CuTiO2 [#166] / r2SCAN / density of states within about 0.2 eV of the Fermi level 0.562 states/eV per atom / mean Fermi velocity 2.999 10⁵ m/s
TaW [Cmmm] / PBEsol+SOC / density of states within about 0.2 eV of the Fermi level 0.762 states/eV per atom / mean Fermi velocity 6.207 10⁵ m/s
ZrTiSi2 [Pmn21] / LDA (remark: doubtful: the average over energy may be far from the value at the Fermi level itself, and can even change the other way) / density of states within about 0.2 eV of the Fermi level 0.308 states/eV per atom
MnPtAgGa [#216] / r²SCAN+rVV10 / density of states within about 0.2 eV of the Fermi level 0.357 states/eV per atom / mean Fermi velocity 8.572 10⁵ m/s / spin polarisation near the Fermi level -15.13 % / largest spin moment on one atom 4.021 μB
MnRhNiSn [F-43m], at 20 GPa / LDA / density of states within about 0.2 eV of the Fermi level 0.726 states/eV per atom / mean Fermi velocity 3.886 10⁵ m/s / spin polarisation near the Fermi level -31.79 % / largest spin moment on one atom 3.222 μB
HfZrWC [#187], -3% uniaxial strain along [0001], other dimensions held / PBEsol / density of states within about 0.2 eV of the Fermi level 0.846 states/eV per atom / energy relative to the unstrained cell 13.84 meV/atom / uniaxial stress, positive in tension -9.238 GPa
AgCu5Sb2 [#38], +2% biaxial strain in the (001) plane / PBE / density of states within about 0.2 eV of the Fermi level 0.263 states/eV per atom / energy relative to the unstrained cell 2.959 meV/atom / mean in-plane stress, positive in tension 1.423 GPa
niobium monocarbide (NbC) [#187], on the lattice of NbN / rSCAN / density of states within about 0.2 eV of the Fermi level 0.704 states/eV per atom / mean Fermi velocity 4.180 10⁵ m/s